Computed values

DFT-r2SCAN gives CaMg5Ta2O2N6 in Imm2 an εs of 88.5.

DFT-PBEsol gives the (111) surface of TiPt4Zn2Al in P4/mmm, no. 123 a surface energy σ of 1.90 J/m².

r2SCAN+U+rVV10 predicts that LiCuO2 in Fd-3m, no. 227 has a magnetic moment per atom of 0.50 Bohr magnetons per atom.

DFT-r2SCAN predicts that Fe3PdN in Pm-3m has a ΔHf of -0.15 eV atom⁻¹.

DFT-r2SCAN predicts that the (11-22) surface of rosiaite-type strontium metaantimonate has a surface energy σ of 1.08 J/m².

r2SCAN+U predicts that La8Cu7O19 in C2/c, no. 15 has an incompressibility of 146 GPa.

DFT-r2SCAN predicts that ZrRuRhAl in P4/nmm, no. 129 has a calculated bandgap energy of 0.00 eV.

DFT-r2SCAN predicts that the (010) surface of TiGe2O6 in Pnnm, no. 58 has a surface energy σ of 1.10 J/m².